When a Zn atom (bonded to 4 O; 2.50 Å from the defect) at interstitial H (charge +1; as a hydroxyl; nearest metals Zn at 2.5 Å, Ga at 2.5 Å, In at 2.6 Å, Zn at 2.6 Å and In at 2.9 Å) in InGaZnO4 in the amorphous state is calculated with HSE06 on r2SCAN geometries (remark: such values missed their lab check; a learned potential made the glass; includes a lasting rearrangement of the glass), the QCC C_Q for Zn-67 is 21.5 MHz.